* Nb at the Σ5 (310)[001] symmetric tilt grain boundary in fcc Cu, one solute atom per 0.81 nm²: RPBE (remark: the same calculation in r2SCAN missed its lab check) segregation energy from a substitutional site in bulk Cu (negative if bound) (most stable site) -0.93 eV